Calculated properties

strontium chlorate [P2₁, no. 4] by r²SCAN → density 2.93 g cm⁻³, formation energy ΔEcp relative to the most competing phases 140 meV atom⁻¹, E_coh 3.21 eV/atom [lab value: Sr(ClO3)2 (Fdd2): density 3.15 g/cm³ (288 to 298 K)]
EuBe8As2P4 [Immm] by r²SCAN+rVV10 → density 3.78 g cm⁻³, formation energy ΔEcp relative to the most competing phases 22 meV atom⁻¹, E_coh 4.04 eV/atom
Fe₂PdPt [P4/mmm, no. 123] by r²SCAN → density 12.43 g cm⁻³, formation energy ΔEcp relative to the most competing phases 1 meV atom⁻¹, E_coh 5.02 eV/atom, total density of states (TDOS) at EF 0.61 per eV per atom
Os11IrSi12 [P4/mmm] by r²SCAN → density 14.29 g cm⁻³, formation energy ΔEcp relative to the most competing phases 56 meV atom⁻¹, E_coh 6.70 eV/atom, total density of states (TDOS) at EF 0.13 per eV per atom
Ag₃PSe₄ [Pmn2₁, no. 31] by r²SCAN+rVV10 → density 5.86 g cm⁻³, formation energy ΔEcp relative to the most competing phases 15 meV atom⁻¹, E_coh 3.12 eV/atom
W₅TeO₁₈ [P-3, no. 147] by r²SCAN+U → density 7.27 g cm⁻³, formation energy ΔEcp relative to the most competing phases 27 meV atom⁻¹
Ta2VO6 [Pbcn] by r²SCAN+U → density 8.09 g cm⁻³, formation energy ΔEcp relative to the most competing phases 10 meV atom⁻¹
Pt₂B [R-3m, no. 166] by rev-vdW-DF2 → density 16.87 g cm⁻³, formation energy ΔEcp relative to the most competing phases 34 meV atom⁻¹, total density of states (TDOS) at EF 0.27 per eV per atom
cerium(III) vanadate [I4₁/amd, no. 141] by r²SCAN+U → density 4.79 g cm⁻³, formation energy ΔEcp relative to the most competing phases -38 meV atom⁻¹ [lab value: density 4730 kg/m³ (295 K)]
Ta9Ir8AuGa2Ge7 [P3m1] by r²SCAN → density 13.72 g cm⁻³, formation energy ΔEcp relative to the most competing phases 16 meV atom⁻¹, E_coh 6.73 eV/atom
Ca₂Zr₇O₁₆ [Cm, no. 8] by r²SCAN → density 4.92 g cm⁻³, E_coh 7.22 eV/atom
Li₂YScGe₂ [P-4m2, no. 115] by r²SCAN → density 3.64 g cm⁻³, formation energy ΔEcp relative to the most competing phases 142 meV atom⁻¹, E_coh 3.82 eV/atom
Ag₃Ge₅As₆ [I-43m, no. 217] by r²SCAN → density 6.12 g cm⁻³, formation energy ΔEcp relative to the most competing phases 20 meV atom⁻¹, E_coh 3.26 eV/atom
Ag₃Sn [P6₃/mmc, no. 194] by r²SCAN → density 9.74 g cm⁻³, formation energy ΔEcp relative to the most competing phases 24 meV atom⁻¹, E_coh 2.94 eV/atom, total density of states (TDOS) at EF 0.26 per eV per atom [lab value: Ag3Sn (Cu3Ti type (oP8), Pmmn): density 9.93 g/cm³]
Mg₃NbN₃F [Pm-3m, no. 221] by r²SCAN → density 4.61 g cm⁻³, formation energy ΔEcp relative to the most competing phases 74 meV atom⁻¹, E_coh 4.95 eV/atom, total density of states (TDOS) at EF 0.15 per eV per atom
Ta₆O [Fddd, no. 70] by r²SCAN → density 16.05 g cm⁻³, formation energy ΔEcp relative to the most competing phases 12 meV atom⁻¹, E_coh 7.84 eV/atom, total density of states (TDOS) at EF 0.53 per eV per atom